DFT results

compound	system	method	remark	result
La/Mo co-doped tetragonal Hf0.5Zr0.5O2 (P42/nmc) with 12.5% La and 6.25% Mo on the cation sites	0 GPa, Hf13Zr13La4Mo2O64 quasirandom supercell, single configuration	r2SCAN+rVV10	the tetragonal cell is distorted, and is tetragonal only on average	La effective coordination number 7.6; average first-shell bond length of La 2.425 Å; Hf effective coordination number 6.3; average first-shell bond length of Hf 2.127 Å; Zr effective coordination number 6.5; average first-shell bond length of Zr 2.148 Å
perovskite-phase SrHfO3 with 1 lanthanum and 1 lithium co-substituted for strontium in every 8 formula units	Pm-symmetry configuration, lowest in energy of those found, stress σ = 0	r2SCAN+rVV10	not checked against measurements	effective coordination number (ECoN) of La 7.5; max. La displacement from ideal site 0.24 Å; average bond length dav of Li 2.142 Å; shortest bond distance involving lithium 2.074 Å; effective coordination number (ECoN) of Li 3.4; max. Li displacement from ideal site 0.80 Å